DFT results

Compound	System	Theory	Remark	Binding energy (positive if bound) relative to interstitial H 5.0 Å into the amorphous InGaZnO4 (Fermi level at the VBM of amorphous InGaZnO4) [eV]	Binding energy (positive if bound) relative to interstitial H 5.0 Å into the amorphous InGaZnO4 (Fermi level at the CBM of amorphous InGaZnO4) [eV]
Sn on Ga's site with added H near the interface of amorphous SiO2 on amorphous InGaZnO4 (model 2)	6.3 Å into the amorphous InGaZnO4 from interface 1	r2SCAN meta-GGA	one site in one model; not checked against measurements	0.52	0.52